DFT results

| Crystal | Space group | Case | Theory | Remark | Average electron effective mass [m_0] | experiment |
|---|---|---|---|---|---|---|
| monoclinic ordered Ge₀.₂₅Si₀.₇₅O₂ | P2/m | (010) biaxial strain, ε = -1% | PBEsol | - | 0.47 | - |
| 2H-MoTe₂ | P6₃/mmc | (0001) biaxial strain, ε = -1.5% | optB88-vdW | - | 0.52 | - |
| TlCl | Cmcm | +0.5% biaxial strain in the (100) plane | GLLB-SC | doubtful | 0.34 | unstrained TlCl (Pm-3m): electron mass 0.56 m_e (polaron mass, low temperature, cyclotron resonance) |
| rhombohedral AgLiTaNbO₆ | R3 | - | vdW-DF-cx | - | 1.15 | - |
| orthorhombic Ta₂O₅ | Pmmn | (001) plane strained biaxially by +2.25%, remaining dimensions unchanged | vdW-DF | - | 0.43 | - |
| Cd7ZnSe8 | P3m1 | - | PBEsol | - | 0.06 | - |
| MgZnO2 | P3m1 | -1% biaxial strain in the (10-10) plane | PBE+D3 | - | 0.25 | - |
| rocksalt SrS | Fm-3m | - | LAK | - | 0.43 | - |
| trigonal TiSn₂SiO₈ | P3m1 | P = 4 GPa | PBEsol | - | 0.79 | - |
| orthorhombic ordered Sc₀.₈In₀.₂N | Immm | (100) biaxial strain, ε = +0.75% | PBEsol | doubtful: the differences between the cells may be largely numerical noise or rounding | 0.29 | - |
| trigonal In₂AlP₂As | P3m1 | (0001) biaxial strain, ε = +1.5% | LDA | - | 0.05 | - |
| rhombohedral Cd₃SSe₂ | R3 | (0001) plane strained biaxially by +3%, remaining dimensions unchanged | r2SCAN | - | 0.11 | - |
| BiInSe2Te | R3m | - | PBE+D3(BJ) | doubtful | 0.20 | - |
| trigonal ordered Sn₀.₁₂₅Si₀.₈₇₅C | P3m1 | - | PBE | - | 0.38 | - |
| InGaSeTe | P63mc | - | r2SCAN+D3(BJ) | - | 0.11 | - |
| zinc-blende BP | F-43m | - | PBE+D3 | - | 0.31 | electron mass 0.67 m_e (zincblende, 300 K) |
| monoclinic Mg₄Zn₃O₇ | Cm | ε = +3% along [001], all other strain components zero | PBEsol | - | 0.27 | - |
| orthorhombic GeSc₂SeTe₃ | Imm2 | (100) biaxial strain, ε = +4.5% | AM05 | - | 0.49 | - |
| trigonal InGaAlP₃ | P3m1 | - | PBEsol | - | 0.13 | - |
| InGa2Al2As5 | Cm | +2% uniaxial strain along [010], other dimensions held | PBEsol | - | 0.03 | - |
| monoclinic MgZnAl₄O₈ | Cm | (001) biaxial strain, ε = +1.5% | PBE | - | 0.34 | - |
| trigonal ordered In₀.₇₅Ga₀.₂₅S | P3m1 | cell parameters taken from In₃GaSe₄ | PBE+D3(BJ) | - | 0.16 | - |
| hexagonal Mg₂PCl | P-6m2 | - | r2SCAN | - | 0.32 | - |
| orthorhombic Sr₂OBr₂ | Cmmm | cell parameters taken from Sr₂OCl₂ | PBEsol | - | 0.53 | - |